[DFT-r2SCAN] Ir2YO6 [P-31m]: phonon mean-free-path at a normalised accumulated thermal conductivity of 0.5 at 300 K (Peierls–Boltzmann equation, r²SCAN) = 33.0 nm, Γ_4ph/Γ_total of heat-carrying phonons at 300 K (r2SCAN, BTE) = 3.3 %, κ_L(isotopically pure)/κ_L(natural) − 1 (r2SCAN, 300 K) = 0.24 %
[DFT-PBEsol] NiCo2V [R-3m] (remark: the magnetic order is undecided): magnetic moment per atom = 0.16 Bohr magnetons per atom
[Boltzmann equation in r2SCAN+rVV10] Ag3K2CsAs2 [R-3m]: r2SCAN BTE coherent share of κ_lat at 300 K = 6.66 %, r2SCAN Boltzmann-transport lattice thermal conductivity anisotropy (highest/lowest direction) at 300 K = 1.02, lowest directional κ_L at 300 K (r2SCAN, phonon BTE) = 1.13 W m⁻¹ K⁻¹, average phonon broadening relative to mode frequency at 300 K from the BTE with the r2SCAN functional = 2.58 %, average κ_L at 300 K (BTE, r2SCAN) = 1.14 W m⁻¹ K⁻¹
[DFT-r2SCAN] TaCo3Ga2 [P-3m1], (0001) surface: specific surface energy = 1.98 J/m^2
[DFT-r2SCAN] Nb9O21(AsO4) [I-4]: high-frequency dielectric constant ε_∞ (r2SCAN) = 5.06
[r2SCAN+rVV10 with the gap of HSE06, with independent particles] Pb2VO8Se2Cl [P21]: extinction coefficient κ of the film at a wavelength of 248 nm = 0.46, thin-film refractive index (n) at λ = 248 nm = 2.42
[evGW0 from r2SCAN] Sn3TiO8 [Cmmm]: evGW0 direct band gap = 4.62 eV
[DFT-r2SCAN] WNa3N3 [Cc]: high-frequency dielectric constant ε_∞ (r2SCAN) = 4.21